{"compound": "gas-phase oxidative addition Pt(CH3)2(cod) + Cl2 → Pt(CH3)2(cod)Cl2", "system": "cod: 1,5-cyclooctadiene", "method": "PW6B95-D3(BJ)//ωB97X-D3(BJ)", "remark": "the same calculation in ωB97M-V missed its lab check on transition metals' reaction enthalpies; a species has a lower, rearranged form; a species has a lower isomer", "enthalpy change of the reaction at 298 K [kJ mol⁻¹]": -163.5}
{"compound": "gas-phase ion-pair formation e⁻ + VEt4 → VEt3⁺ (rearranged) + C2H5⁻ + e⁻", "method": "r2SCAN-D4//ωB97X-D3(BJ)", "remark": "not checked against measurements", "Eth (thermochemical, 0 K) [eV]": 8.46}
{"compound": "Fe 4-atom cluster supported on TiN(111) with a complete NH layer occupying the next layer of N sites", "system": "most stable three-dimensional or standing geometry", "method": "r2SCAN+rVV10", "remark": "its magnetic state differs between methods; an idealized termination", "min. d(Fe–Fe), intracluster [Å]": 2.39, "closest contact with a surface N atom [Å]": 1.97, "cluster net charge from Bader analysis [e]": 1.93, "ms of the cluster (Hirshfeld, net) [Bohr magnetons]": 12.2, "metal–support adhesion energy of the whole cluster, with the free cluster held in its adsorbed shape (positive if bound) [eV]": 4.95}
{"compound": "conversion of adsorbed HCOOH to adsorbed CHOH plus adsorbed oxygen on Ru(0001) covered beforehand by 0.6 p-cymene per nm²", "system": "1.59 nm² cell, cymene: p-cymene", "method": "optB88-vdW//rev-vdW-DF2", "remark": "the same calculation in rev-vdW-DF2 missed its lab check on clean surfaces' barriers", "energy barrier for the surface reaction from the adsorbed initial state [eV]": 0.55}
{"compound": "reactant complex (RC) for the ligand-exchange reaction NbH3F2 + BH3 → NbH4F + BH2F in the gas phase", "system": "singlet state", "method": "ωB97X-D3(BJ)", "B-F internuclear distance for the bond formed in going from reactants to products [Å]": 3.15, "B–F Mayer BO (bond made in the reaction)": 0.00}
{"compound": "clean Ir(111) surface", "system": "band of the rock of CH3 bonded to C (mixed with the twist of CH2 bonded to C and Ir; the 3rd highest in wavenumber of 3 such; one mode per cell) at the reacting site after the step ZnEt* → Zn* + Et* (earlier: ZnEt2 dissociates at its bond to Et), slab model with a cell area of 1.0 nm²", "method": "r2SCAN+rVV10", "remark": "such values missed their lab check in r2SCAN+rVV10; noisy force constants; the product may have lower forms", "harmonic normal-mode frequency [cm-1]": 912, "ω_harm (D in place of H) [cm-1]": 662}
{"compound": "IrSi", "space_group": "No. 62", "system": "Ni diffusion by exchange with a vacancy, Ir-substitutional, in a pair with V_Ir, axes chosen so that c > a > b", "method": "r2SCAN", "remark": "not checked against measurements", "Eb(solute–vacancy), with Eb > 0 for attraction [eV]": 0.03}
{"compound": "Hf monomer at a close-packed step on Rh(100)", "method": "r2SCAN+rVV10", "remark": "this method missed its lab check on metal adatoms; the program warned about an electronic state; the slab's magnetism may be an artefact", "atomic adsorption energy at the ascending step edge, relative to the free atom (negative if bound) [eV]": -9.136}
{"compound": "aminated monoclinic HfO2(001) covered with bridging NH2 (3.8 per nm²) and bridging OH (3.8 per nm²)", "system": "band of the scissor of NH2 bonded to two Hf (one mode per cell) at the reacting site after the step N-H* + MoO2Cl2 → N-MoO2Cl* + HCl, slab model with a cell area of 1.1 nm²", "method": "rev-vdW-DF2", "remark": "such values missed their lab check in r2SCAN+rVV10; the product may have lower forms", "harmonic normal-mode frequency [cm-1]": 1522}
{"compound": "Si(110) with adsorbed H covering the rest of the surface", "system": "band of the Si-Si stretch of SiH3 bonded to Si (mixed with the Ge-Si stretch of SiH2 bonded to Ge and Si; one mode per cell) at the reacting site after the step Si2H6(g) → Si2H5* + H* (at two bonded surface atoms (bare Si and bare Ge)), slab model with a cell area of 1.3 nm²", "method": "rev-vdW-DF2", "remark": "the product may have lower forms", "average length of the stretching bonds [Å]": 2.351}
{"compound": "bare Pt(111)", "system": "F atom (bonded to Pt of the surface; one of 2 alike) of reacted F2 (split into 2 × F (on Pt)), coverage 0.94 per nm²", "method": "r2SCAN ΔSCF on r2SCAN+rVV10 geometries", "remark": "its lab check passed, but had no case like this; other products may be lower", "F 1s core-level binding energy (CLBE, Fermi-level reference, aligned to one measured peak) [eV]": 681.26}
{"compound": "β-Si3N4(0001) with 6.0 NH2/nm² and 6.0 NH/nm²", "system": "band of the wag of NH2 bonded to Hf and Si (the 2nd highest in wavenumber of 3 such; one mode per cell) at the reacting site before the step N-H* + N-HfCl3* → (N)2HfCl2* + HCl (earlier: HfCl4 binds at N-H and loses Cl as HCl), slab model with a cell area of 1.5 nm²", "method": "PBEsol", "remark": "such values missed their lab check in r2SCAN+rVV10", "harmonic normal-mode frequency [cm-1]": 881}
{"compound": "monoclinic ZrO2", "space_group": "No. 14", "system": "Ca-H pair (Ca_Zr–H_i), ground-state structure at each charge state q", "method": "HSE06", "remark": "the pair may not be bound; not checked against measurements", "relaxation volume in charge state -3 with the Fermi level at the valence band maximum [Å3]": 10.6, "Ω_rel for q = -3 with EF at the conduction-band minimum [Å3]": 12.4, "change in formation energy per unit tensile biaxial strain in the (001) plane for charge state -3 with the Fermi level at the valence band maximum [meV/%]": -293, "dE_f/dε (uniaxial stress ∥ [100], tensile ε > 0, q = -3, EF = E_VBM) [meV/%]": -170}
{"compound": "HCl* dissociation to Cl* + H* on Si-terminated NiSi2(111) at a preadsorbed Ni density of 15.6 nm⁻²", "system": "periodic surface cell of 1.15 square nanometres", "method": "RPBE//rev-vdW-DF2", "remark": "it binds differently on the clean surface", "change in transition-state energy from the clean surface, with both energies relative to the gas [eV]": -0.30}
{"compound": "amorphous In-Ga mixed oxide with a molar In-to-Ga ratio of 2:1", "system": "O atom (bonded to 3 In and 1 Ga; 3.54 Å from the defect) at interstitial H (charge -1; as H on metal; nearest metals In at 1.9 Å, In at 1.9 Å, Ga at 2.6 Å, In at 3.2 Å and Ga at 3.3 Å)", "method": "LAK on r2SCAN geometries", "remark": "such values missed their lab check; a learned potential made the glass; usually not the lowest form at this charge; includes a lasting rearrangement of the glass", "¹⁷O QCC (C_Q) [MHz]": -2.45}
{"compound": "bare Al(111) surface", "system": "ordered monolayer of the carboxylic acid C7HF5O2 (R-COOH → RCOO* + ½ H2, R = pentafluorophenyl), areal density 3.63 nm⁻², 2-molecule supercell", "method": "optB88-vdW on rev-vdW-DF2 geometries", "remark": "this kind of calculation missed its lab check; such changes were mostly too negative; noisy by about 0.05 eV; a thicker slab binds a little more weakly", "work function difference (coated minus uncoated) [eV]": 0.20}
{"compound": "interstitial O near the interface of HfO2/SiO2 on Si0.5Ge0.5(001) strained to Si", "system": "0.1 Å into the amorphous SiO2 from interface 1, the upper (001) face of Si0.5Ge0.5 against SiO2, bonded to 2 Si at charge 0, bonded to 2 Si at charge -2", "method": "HSE06", "remark": "one site in one model; the defect moves or rebonds away from this site", "total spin moment in charge state -2 [Bohr magnetons]": 0.00, "nearest-neighbour distance of the O atom (O–Si), q = -2 [Å]": 1.629, "intrinsic atomic orbital (IAO) partial charge of O in charge state -2 [e]": -0.90}
{"compound": "hydroxylated wurtzite ZnO(0001), with 5.6 bridging OH per nm²", "system": "ordered monolayer of the silanetriol C8H20O3Si (O-H* + R-Si(OH)3 → O-Si(OH)2R* + H2O, R = octyl), 3.7 molecules per nm², 2 per cell", "method": "r2SCAN+rVV10 on rev-vdW-DF2 geometries", "remark": "this kind of calculation missed its lab check; the polar slab has an unscreened field; such changes were mostly too negative; the silanes aren't cross-linked; protons moved, so the layer isn't quite the equation's product; includes a rearrangement of the surface", "work function change upon coating (vacuum level shift, no band bending) [eV]": 2.33}
{"compound": "first transition state in the aqueous cleavage of the Ga-O bond of [Ga(OH)3-OSi(OH)3]⁻ (a cluster model of a silicate of Ga) by H2O2 (keeping its O-O bond)", "system": "3 further explicit waters, etchant at 1 mol/L, a path on which the metal first binds the new group; at this point: Ga-O forms and H transfer", "method": "ωB97M-V/SMD//B3LYP-D4", "Wiberg bond order of the Ga–O bond being formed": 0.28}
{"compound": "AlN", "system": "substitutional Ru on the Al site (RuAl), charge +2, spin 1/2, about Cs symmetry, nucleus: N with 1 Ru at 1.86 Å and 3 Al at 1.96 to 2.01 Å, 1.86 Å from the atom with the most spin", "method": "r2SCAN on HSE06 geometries", "remark": "in a test radical the isotropic part was over 25% off the all-electron value", "isotropic hyperfine parameter A_iso of ¹⁴N [MHz]": 4.29, "nitrogen-14 anisotropic hyperfine parameter (A∥ − a)/2 [MHz]": 5.70}
{"compound": "tin as an impurity at the Σ = 11 (332) symmetrical tilt boundary about [1-10] in b.c.c. molybdenum", "system": "dopant on Mo site, 1.07 dopant atoms/nm²", "method": "r2SCAN", "shortest Sn–Mo interatomic distance [Å]": 2.77, "Sn solute Bader net charge [e]": -0.16, "Δδn (normal expansion, relative to clean GB) [Å]": 0.03}
{"compound": "glassy ZrSiO4", "system": "one Ne atom, at one cell's bottleneck, in a ring of 3 Zr, 2 Si and 5 O atoms, centred 1.99 Å from the nearest atom of the undisturbed glass, closest contact Ne to O 2.25 Å", "method": "r2SCAN+rVV10", "remark": "not checked against measurements; a learned potential made the glass", "overall permeation barrier along the optimal minimum-energy path (MEP) through the glass, referenced to the isolated gas species [eV]": 1.58, "energy barrier for diffusion along the easiest path through the glass (highest point minus lowest-energy site) [eV]": 1.61, "zero-point contribution to the permeation barrier [eV]": 0.05}
{"compound": "zinc-blende GeSi", "space_group": "F-43m", "system": "interstitial N, ordered model, charge +1, no free-carrier scattering, 1e20 defects/cm³", "method": "r2SCAN + T-matrix and Boltzmann transport", "remark": "this method missed its lab check on dopants that give free carriers; rough, as its electronic state depends on the k-points; the real, disordered material conducts heat much less well", "lattice thermal conductivity κL at 300 K with the defect modeled as a massless force-constant perturbation [W/m-K]": 40.9}
{"compound": "glassy In2O3", "system": "reaction In-O + HCl → In-Cl + H-O of one molecule with one In-O bond, at one representative 2.27 Å In–O bond, attacked In coordinated by 5 O, leaving O by 4 In at 89°, 92° and 115° to that bond", "method": "r2SCAN on r2SCAN+rVV10 geometries", "remark": "the same calculation in r2SCAN+rVV10 missed its lab check on reaction energies; a learned potential made the glass; other bonds change too; the search is unsure in glasses with a metal; the molecule falls apart with no barrier", "net reaction energy E_rxn (reference: molecule in vacuum and empty glass matrix, negative values favorable) [eV]": 1.39}